Task: estimate the optB88-vdW result for CoNiAgCu (Pmm2, orthorhombic) (remark: doubtful: it includes the strain energy of another functional's geometry).
Answer: formation energy 0.3 eV/atom